According to RPBE, a near-interface Ga dangling bond backed by three N, SiO2 on the polar faces of Al0.25Ga0.75N (0.6 Å into the Al0.25Ga0.75N from interface 1, the metal face, (0001), of Al0.25Ga0.75N against SiO2, total charge 0, reaction: among the atoms of Ga-H + HF, a step that breaks Ga-H and O-H and forms Al-F, Ga-O, Ga-O and H-H) (remark: one path at one site in one model; a more direct path may be much lower; may include a change elsewhere in the stack; more than one step, with one saddle converged; not checked against measurements) has an ETS − [E(neutral passivated site) + E(HF, gas)] of 0.42 eV.